DFT results

[HSE06] MgTa2O6 (P42/mnm), interstitial Ta: transition level ε(0/-) measured from the VBM = 4.13 eV, transition level ε(0/-) measured down from the CBM = 0.27 eV